Computed values

Nitrogen incorporated on the oxygen sublattice (N_O) in monoclinic hafnium dioxide (P2_1/c, #14) (3-fold Hf-coordinated O site, mean distance 2.08 Å, total magnetic moment 1 μB for q = +4 and 0 μB for q = +3, metastable configuration for q = +4) was studied in r2SCAN (remark: it has rearranged away from the named sites; one charge is never the lowest (negative U)), where its mass-weighted displacement ΔQ between charge states +4 and +3 equals 2.71 amu^½ Å and its maximum atomic displacement between charge states +4 and +3 equals 0.16 angstrom.